Task: estimate the r²SCAN result for a Ga atom (with a share of the trapped electrons; neighbours O at 1.86, 1.89 and 1.95 Å; nearest metal In at 2.95 Å; 1.62 Å from the defect) at an O vacancy (charge 0; the missing O was bonded to 2 In and 1 Ga; nearest metals Ga at 1.6 Å, In at 2.0 Å, In at 2.3 Å, In at 3.6 Å and In at 3.7 Å) in amorphous indium-gallium oxide (1:1 In:Ga) (remark: a learned potential made the glass).
Answer: sphere-projected s population difference for the same atom (defective minus defect-free) 0.08

Task: estimate the r²SCAN result for an In atom (with a share of the trapped electrons; neighbours O at 2.14, 2.19 and 2.23 Å; nearest metal Ga at 2.99 Å; 1.63 Å from the defect) at an O vacancy (charge 0; the missing O was bonded to 1 In and 2 Ga; nearest metals In at 1.6 Å, Ga at 1.8 Å, Ga at 2.1 Å, In at 2.9 Å and In at 3.6 Å) in amorphous InGaZnO_x (In/Ga/Zn molar ratio 2/3/1) (remark: a learned potential made the glass).
Answer: sphere-projected s population difference for the same atom (defective minus defect-free) 0.16

Q: What does r²SCAN give for a Zn atom (with a share of the trapped electrons; neighbours O at 1.90 and 2.13 Å; nearest metal Zn at 2.38 Å; 1.71 Å from the defect) at an O vacancy with one H 4.0 Å away (charge -1; as H on metal; the missing O was bonded to 1 Ga and 2 Zn; the metals nearest to the vacant site are Zn at 1.4 Å, Zn at 1.7 Å, Ga at 2.1 Å, Ga at 3.1 Å and Zn at 3.2 Å) in amorphous gallium-zinc oxide (1:2 Ga:Zn) (remark: a learned potential made the glass; metals trap two of the electrons, and in HSE06 such forms are almost never as stable as charge +1)?
A: The sphere-projected s population difference for the same atom (defective minus defect-free) is 0.14.

Task: estimate the r²SCAN result for a Ga atom (with a share of the trapped electrons; neighbours O at 1.89, 1.89 and 1.99 Å; nearest metal Zn at 2.50 Å; 1.43 Å from the defect) at an O vacancy with one H 2.4 Å away (charge -1; as H on metal; the missing O was bonded to 2 Ga and 1 Zn; the metals nearest to the vacant site are Zn at 1.4 Å, Ga at 1.4 Å, Ga at 2.0 Å, Zn at 3.4 Å and Zn at 3.7 Å) in amorphous phase of InGaZnO4 (3 K/ps quench) (remark: a learned potential made the glass; it may ionize in a larger cell; metals trap two of the electrons, and in HSE06 such forms are almost never as stable as charge +1).
Answer: sphere-projected s population difference for the same atom (defective minus defect-free) 0.10

Q: What does r²SCAN give for an In atom (with a share of the trapped electrons; neighbours O at 2.16, 2.17, 2.28 and 2.33 Å; nearest metal In at 2.86 Å; 1.6 Å from the defect) at an O vacancy with one H 2.8 Å away (charge -1; as H on metal; the missing O was bonded to 3 In; the metals nearest to the vacant site are In at 1.6 Å, In at 1.8 Å, In at 2.3 Å, In at 3.2 Å and Ga at 3.6 Å) in amorphous In-Ga-Zn oxide (In:Ga:Zn = 3:1:1) (remark: a learned potential made the glass; it may ionize in a larger cell; metals trap two of the electrons, and in HSE06 such forms are almost never as stable as charge +1)?
A: The sphere-projected s population difference for the same atom (defective minus defect-free) is 0.14.

Q: What does r²SCAN give for a Ga atom (with a share of the trapped electrons; neighbours O at 1.87, 1.93 and 2.00 Å; nearest metal In at 2.74 Å; 2.22 Å from the defect) at an O vacancy holding one H (charge -1; as H on metal; the missing O was bonded to 1 In, 1 Ga and 2 Zn; nearest metals In at 2.0 Å, Zn at 2.0 Å, Zn at 2.1 Å, Ga at 2.2 Å and Zn at 3.4 Å) in amorphous InGaZnO_x (In/Ga/Zn molar ratio 1/1/2) (remark: a learned potential made the glass; metals trap two of the electrons, and in HSE06 such forms are almost never as stable as charge +1)?
A: The sphere-projected s population difference for the same atom (defective minus defect-free) is 0.14.

Q: What does r²SCAN give for an In atom (with a share of the trapped electrons; neighbours O at 2.13, 2.14 and 2.15 Å; nearest metal Zn at 2.50 Å; 3.14 Å from the defect) at interstitial H (charge -1; as a hydroxyl; nearest metals Zn at 2.5 Å, Zn at 2.6 Å, Zn at 2.6 Å, Zn at 2.7 Å and In at 2.7 Å) in amorphous In-Zn oxide (In:Zn = 1:5) (remark: a learned potential made the glass; it may ionize in a larger cell; metals trap two of the electrons, and in HSE06 such forms are almost never as stable as charge +1; includes a lasting rearrangement of the glass)?
A: The sphere-projected s population difference for the same atom (defective minus defect-free) is 0.21.

Q: What does r²SCAN give for a Ga atom (with a share of the trapped electrons; neighbours O at 1.87, 1.90 and 1.93 Å; nearest metal Zn at 2.69 Å; 1.65 Å from the defect) at an O vacancy (charge 0; the missing O was bonded to 1 In, 1 Ga and 1 Zn; nearest metals Ga at 1.7 Å, Zn at 1.7 Å, In at 2.2 Å, In at 3.0 Å and Zn at 3.3 Å) in amorphous InGaZnO_x (In/Ga/Zn molar ratio 2/1/3) (remark: a learned potential made the glass)?
A: The sphere-projected s population difference for the same atom (defective minus defect-free) is 0.09.